Calculated properties

We ran HSE06 on the O–P complex (Oᵢ–P(Si)) in beta-Si₃N₄ (total spin moment of 1 μB in the 0 charge state and 0 μB in the -1 charge state) (remark: it has rearranged away from the named sites) and found that its (-/0) defect level above the top of the valence band is 1.64 eV and its (-/0) defect level below the bottom of the conduction band is 4.13 eV.

When the dissociation of adsorbed Al(CH₃)₂Cl into adsorbed Al(CH₃)₂ and Cl on the O-covered, Al-terminated RuAl(100) surface (16.7 O nm⁻²) (lateral cell area: 1.07 nm²) is calculated with r2SCAN+rVV10//rev-vdW-DF2 (remark: the same calculation in rev-vdW-DF2 missed its lab check on clean surfaces' barriers; the surface itself rearranges; the layer rearranges into a lower form than its reference; it may split as it lands; the layer has a lower arrangement that the search missed; counts from the reactant's rearranged layer), the transition-state energy relative to the adsorbed reactant is 0.27 eV.